gallium nitride, Be_i-In_Ga complex, q = +2, point group Cs by PBEsol at r2SCAN's lattice → average Be–N bond length over 3 bonds to the defect Be 1.669 angstrom